Bi2Br3Cl3, two-dimensional (2D) nanosheet by r²SCAN (remark: doubtful: the cell and its end members may not have kept one structure) => mixing energy relative to isostructural BiBr3 and BiCl3 sheets 0.839 meV per atom